Compound  Space group  Theory  Result
orthorhombic Sr₂NiO₃  Immm  PET-OMat-S (machine-learned potential)  shear modulus (VRH average) 59.44 GPa; modulus of elasticity (Hill average) 146.3 GPa; Poisson's ratio from the Hill-averaged bulk and shear moduli 0.231; longitudinal wave speed cL in a polycrystal 5.644 km/s; polycrystalline transverse sound velocity 3.341 km/s; Debye temperature derived from elastic moduli 450.2 K
tetragonal Sc₆Ru₂Li₃Ag  I4mm  PET-OMat-S (machine-learned potential)  shear modulus (VRH average) 24.79 GPa; modulus of elasticity (Hill average) 62.86 GPa; largest normal-mode wavenumber at the simulation cell's Brillouin-zone center 355.6 1/cm; E_mix (ref. Sc₃RuAg₂ and Sc₃RuLi₂, both P4/mmm) -13.99 meV/atom; Poisson's ratio from the Hill-averaged bulk and shear moduli 0.268; longitudinal wave speed cL in a polycrystal 4.312 km/s